transition-state theory on PBEsol with r2SCAN+rVV10's prefactor predicts that one Ru adatom on the Mo(110) surface biaxially compressed by 3% (remark: not checked against measurements) has a single-path hopping rate in the most favourable direction at 25 °C of 0.15 s⁻¹, a single-path hopping rate in the most favourable direction at 100 °C of 65 s⁻¹, a single-path hopping rate in the most favourable direction at 250 °C of 69000 s⁻¹ and a single-path hopping rate in the most favourable direction at 400 °C of 3.3e+06 s⁻¹. transition-state theory on r2SCAN+rVV10 with RPBE's prefactor predicts that an isolated Ru adatom on Co(0001) whose top layer contains W at a fraction of 1/4 (remark: not checked against measurements; functionals disagree on its spin; the added element's arrangement is assumed; only a scale, as the barrier is under 3 kT) has a single-path hopping rate in the most favourable direction at 250 °C of 1.6e+11 s⁻¹ and a single-path hopping rate in the most favourable direction at 400 °C of 3e+11 s⁻¹. transition-state theory on r2SCAN+rVV10 gives a single Ge atom adsorbed on Ru(0001) (remark: this method missed its lab check on barriers) a single-path hopping rate in the most favourable direction at 25 °C of 1.4e+08 s⁻¹, a single-path hopping rate in the most favourable direction at 100 °C of 1e+09 s⁻¹, a single-path hopping rate in the most favourable direction at 250 °C of 1e+10 s⁻¹ and a single-path hopping rate in the most favourable direction at 400 °C of 3.6e+10 s⁻¹. transition-state theory on r2SCAN+rVV10 with PBEsol's prefactor gives an isolated Mo adatom on Ta(110) whose top layer contains Cr at a fraction of 1/4 (remark: not checked against measurements; the added element's arrangement is assumed) a single-path hopping rate in the most favourable direction at 25 °C of 2.1e-12 s⁻¹, a single-path hopping rate in the most favourable direction at 100 °C of 1.4e-07 s⁻¹, a single-path hopping rate in the most favourable direction at 250 °C of 0.047 s⁻¹ and a single-path hopping rate in the most favourable direction at 400 °C of 53 s⁻¹.